Computed values

Crystal & Symmetry & Theory & Remark & Transverse speed of sound in a polycrystal [km/s] & Elastic Debye temperature [K] \\
\hline
monoclinic PdPt5B4 & C2, #5 & PET-OMAD-S (machine-learned potential) & - & 2.288 & 334.2 \\
orthorhombic Rh3CuNi4 & Cmmm, #65 & SevenNet-l3i5 (machine-learned potential) & - & 2.609 & 378.4 \\
tetragonal HfTi3Cr2Ir2 & I4mm, #107 & MACE-MPA-0 (machine-learned potential) & - & 2.389 & 323.7 \\
hexagonal Co4PdNi & P-6m2, #187 & DFT-r2SCAN & - & 3.214 & 473.1 \\
monoclinic Ca5ZnO6 & C2/m, #12 & DFT-PBEsol & - & 4.157 & 587.5 \\
LuSc3C2F4 & Cm & DFT-r2SCAN & doubtful: it relaxed to a cell whose proportions differ from the given one's by over 8% & 3.415 & 482.9 \\
monoclinic ordered Hf2.5Zr0.5Fe & Cm, #8 & SevenNet-0 (machine-learned potential) & - & 1.008 & 126.8 \\
Tl3Sb2AsTe6 & C2/m & DFT-PBEsol & doubtful: it relaxed to a cell whose proportions differ from the given one's by over 8% & 1.712 & 179.3 \\
orthorhombic ordered Sn1.5Ge2.5C & Imm2, #44 & rev-vdW-DF2 & - & 2.374 & 280.4 \\
monoclinic AcLaTl2TeSe3 & Pm, #6 & SevenNet-l3i5 (machine-learned potential) & - & 1.376 & 138.7 \\
NaAgInGaTe4 & I-4 & DFT-PBEsol & - & 1.324 & 138.6 \\
monoclinic Mg6CrWN8 & Cm, #8 & PET-OMat-S+D3(BJ) (machine-learned potential) & - & 3.680 & 535.6 \\
Mg2Cd2TeSe3 & C2 & MACE-MPA-0 (machine-learned potential) & - & 1.827 & 196.0 \\
Sr3Zn3SiGe2 & R32 & DFT-r2SCAN & - & 2.848 & 322.8 \\
monoclinic SrIn2I4 & C2/m, #12 & DFT-PBEsol & - & 1.065 & 102.5 \\
orthorhombic FeCoB & Ima2, #46 & MACE-MPA-0 (machine-learned potential) & - & 4.360 & 697.5 \\
Al6SbPAs4 & Cm & GFN1-xTB (tight binding) & - & 2.706 & 321.4 \\
monoclinic ordered Al1.5Ga0.5Se3 & Cm, #8 & PET-MAD-S 1.6 (machine-learned potential) & - & 2.212 & 240.8 \\
tetragonal V2Mn3Al & P4/mmm, #123 & DFT-PBEsol & - & 3.853 & 563.5 \\
FeCo5Pd2 & P3m1 & DFT-PBEsol & - & 2.477 & 366.2 \\
monoclinic RhTaO4 & P2/c, #13 & DFT-PBEsol & - & 3.038 & 458.4 \\
Y8Bi2TeS5 & Immm & SevenNet-0 (machine-learned potential) & - & 2.019 & 231.8 \\
MgZnGeSiAs4 & I-4 & DFT-PBEsol & - & 2.688 & 314.0 \\
Cd2Mg5ZnTe8 & Amm2 & PET-OMat-S (machine-learned potential) & - & 1.717 & 176.6 \\
Cd3Al2GaBi3Te3 & Cm & DFT-PBEsol & - & 1.716 & 178.2 \\
tetragonal Pt6Cu3NiAl6 & I4mm, #107 & EAM (force field) & doubtful: it relaxed to a cell whose proportions differ from the given one's by over 8% & 2.161 & 297.8 \\
monoclinic Y2TaNbSe8 & C2, #5 & MACE-MPA-0 (machine-learned potential) & - & 1.317 & 151.3 \\
monoclinic Fe10CoPd & C2/m, #12 & MACE-MPA-0 (machine-learned potential) & - & 3.248 & 469.5 \\
Cs4Te3Se3 & P1 & PET-OMAD-S+D3(BJ) (machine-learned potential) & - & 1.487 & 150.5 \\
SrCd6ZnAg3 & Amm2 & PET-OMat-S (machine-learned potential) & - & 1.112 & 132.0 \\
monoclinic Y4Os2Ni2SiGe7 & Cm, #8 & PET-OMat-S (machine-learned potential) & - & 1.857 & 234.7 \\
trigonal SrPb5Te6 & P-31m, #162 & SevenNet-l3i5 (machine-learned potential) & - & 1.524 & 153.3 \\